DFT results

Task: estimate the BLYP result for the (010) surface plane of TiWB2 (space group Pmc2_1, #26) (4.5 Å film).
Answer: N(E) within ~0.2 eV of EF 0.586 states/eV per atom

Task: estimate the HSE06 result for Cu-site Hg (HgCu) in Cu2CdGeTe4 (space group I-42m, #121) (1 in 8).
Answer: computed max. energy gap near EF 0.460 eV and computed occupied-unoccupied gap 0.000 eV

Q: What does WC give for the (100) surface of Ba2Bi (space group I4/mmm) (7.8 Å film) (remark: doubtful: it includes the strain energy of another functional's geometry)?
A: The surface energy σ is 0.63 J m⁻².

Task: estimate the PET-OMat-S (machine-learned potential) result for ordered Sb2Se0.25S1.25Te1.5 (space group Cm, #8) (remark: doubtful: it includes the strain energy of another functional's geometry).
Answer: enthalpy of mixing ΔH_mix from the R3m end members Sb4Se3Te3 and Sb4S3Te3 -1.201 meV per atom

Q: What does HSE06 give for lanthanum orthoantimonate (space group C2/c, #15)?
A: The computed direct gap Eg,dir is 4.275 eV.

Q: What does HSE06 give for RbLiCrO4 (space group P31c, #159)?
A: The computed max. energy gap near EF is 4.571 eV and the computed occupied-unoccupied gap is 4.571 eV.

Q: What does HISS give for the (11-20) surface plane of AgCuAl4 (space group P3m1, #156) (8.5 Å film) (remark: doubtful)?
A: The N(E) within ~0.2 eV of EF is 0.235 states/eV per atom.

Task: estimate the BEEF-vdW result for ScGaAl (space group Pnma, #62).
Answer: N(E) within ~0.4 eV of EF 0.560 states/eV per atom

Task: estimate the rVV10 result for Zr-site Nb (NbZr) in ZrSe2Br2 (space group C2/m, #12) (1 in 10).
Answer: total magnetic moment per cell 1 μ_B and largest local magnetic moment (spin contribution) 0.583 μ_B

Task: estimate the r2SCAN+rVV10 result for CoNi3Pt4Se16 (space group P1, #1).
Answer: average distance from Ni to its 6 nearest neighbors 2.405 Å

Q: What does r2SCAN give for S-site Se (SeS) in Sc3Te2S2 (space group P-1, #2) (1 in 10)?
A: The unit cell dimension a is 3.821 Å, the lattice parameter b is 6.639 Å, the c-axis lattice parameter is 6.983 Å, the average of the 5 shortest interatomic distances from the doping site is 2.730 Å and the relative change in mean atomic volume is 0.666 %.

Task: estimate the r2SCAN+D3(BJ)-ATM+SOC result for a neutral Cd self-interstitial (Cd_i) in Cd3Hg3S5Te (space group P3m1, #156) (36-atom cell, from the pure elements) (remark: doubtful: it includes the strain energy of another functional's geometry).
Answer: formation energy 0.57 eV